Q: What does DFT-PBEsol give for CSi₇ [P3m1]?
A: The formation energy per atom is 0.2 eV/atom.

Task: estimate the DFT-PBE result for a neutral Te-on-Cu antisite in RbLiCu2Te2 [P-3m1] (24-atom cell, from the pure elements).
Answer: formation energy E_f 1.5 eV

Q: What does MACE-MPA-0 (machine-learned potential) give for a two-dimensional structure of Hf₄Te₃Se₅?
A: The formation energy per atom is -1.2 eV/atom.

Task: estimate the SevenNet-0 (machine-learned potential) result for PtNiSi₂(110) [Pmc2₁] (t_film = 9.0 Å).
Answer: surface energy 0.8 J/m2

Task: estimate the DFT-PBE result for GaAl₇N₈ [Cmmm].
Answer: calculated maximum bandgap in the neighbourhood of the Fermi energy 3.477 eV and calculated ε(lowest unoccupied) − ε(highest occupied) 3.477 eV

Task: estimate the DFT-r2SCAN result for Se_As in Ga₄P₂AsSb [R3m] (1-in-4 replacement) (remark: doubtful).
Answer: substitution energy E_sub 0.5 eV

Q: What does DFT-PBEsol give for Se substituting for N (site 1 of 4) in GeSi2N4 [R3m] (1 in 16)?
A: The lattice parameter along the a axis is 5.684 angstrom, the c-axis lattice parameter is 14.11 angstrom, the mean distance between the dopant and its 4 nearest neighbours is 2.285 angstrom and the volumetric strain based on volume per atom is 6.429 %.

Task: estimate the rev-vdW-DF2 result for a two-dimensional structure of Ge₂SbScSe₅ [P3m1] (1L).
Answer: formation energy per atom -0.6 eV/atom

Q: What does AM05 give for V_Au× in AuCuSnBi [P3m1] (cell size N_atoms = 36)?
A: The density of states N(E) averaged over approximately E_F ± 0.4 eV is 0.403 states/eV per atom.

Q: What does DFT-PBE give for TiCoGe [P31m] (remark: doubtful: it includes the strain energy of another functional's geometry)?
A: The formation energy per atom is -0.5 eV/atom.

Q: What does revPBE give for Y₃C₂I [P3̄m1]?
A: The calculated maximum bandgap in the neighbourhood of the Fermi energy is 0.370 eV and the calculated ε(lowest unoccupied) − ε(highest occupied) is 0.370 eV.

Q: What does DFT-PBE give for N_O (site 2 of 3) in thortveitite-type In₂Ge₂O₇ [C2/m] (7.14% N substitution) (remark: doubtful)?
A: The largest single-site spin moment (m_max) is 0.301 μ_B.

Task: estimate the MACE-MPA-0 (machine-learned potential) result for anatase-type ZrO₂(110) (t_film = 7.0 Å).
Answer: surface energy 1.4 J/m2
When ZrO2 (amorphous) is measured, the mean surface energy is 0.7 J/m² (surface enthalpy, derived from calorimetric data).

Q: What does r2SCAN+rVV10 give for V_Pb× in PbF₄ [I4/mmm] (cell size N_atoms = 25)?
A: The net magnetic moment of the simulation cell (spin only) is 4 μ_B and the largest single-site spin moment (m_max) is 0.959 μ_B.

Task: estimate the DFT-PBEsol result for InAuCuSb(112̄0) [P3m1] (t_film = 4.3 Å).
Answer: calculated energy gap 0.0 eV

Task: estimate the PBE0 result for Fe_Pt in PtS [P4₂/mmc] (1-in-16 replacement).
Answer: calculated maximum bandgap in the neighbourhood of the Fermi energy 2.257 eV, calculated ε(lowest unoccupied) − ε(highest occupied) 2.257 eV, net magnetic moment of the simulation cell (spin only) 2 μ_B and largest single-site spin moment (m_max) 2.057 μ_B
In the lab, undoped PtS (P42/mmc) shows an optical gap of 0.8 eV (300 K, direct).